First-principles data

According to EAM (force field), a (110)-oriented surface of tetragonal NiAu₄ [I4/m, No. 87] (13.4 Å film) has a γ_surf of 1.27 J m⁻². According to r2SCAN, a neutral Ir vacancy defect in hexagonal LaIr₃Zn₂ [P6/mmm, No. 191] (36-atom cell) has an average displacement of first-nearest-neighbor atoms away from the defect site of -0.007 Å and a maximum atomic displacement in the host lattice of 0.109 Å. At the optB88-vdW level, Ag substituting for Cu in Ca2CuN2 [I4/mmm] (1 in 9) shows a density of states within about 0.4 eV of the Fermi energy of 0.613 states/eV per atom. At the HSE06 level, a Ge-on-In substitution in orthorhombic CuHg₂InS₄ [Pmn2₁, No. 31] (1 in 4) shows a theoretical largest spacing between adjacent energy levels near the Fermi level of 0.527 eV and a theoretical HOMO-LUMO gap of 0.000 eV. At the HSE12 level, a (010)-oriented surface of orthorhombic Pd₃Te₂ [Ibam, No. 72] (5.5 Å film) shows an E_vac − EF of 4.79 eV. According to r2SCAN, a Sn-on-Ge substitution (4-fold site) in orthorhombic La₂Au₄GaGe₃ [C222, No. 21] (1 in 9) has a substitution energy E_sub of -0.04 eV. According to r2SCAN, orthorhombic Bi₂SiO₅ [Cmc2₁, No. 36] has a median optical transition energy of 7.552 eV. At the PET-OMAD-S (machine-learned potential) level, cubic Mg₄Zr₄Cu₃AgIn₄ [P4̄3m, No. 215] shows a bulk modulus of 86 GPa.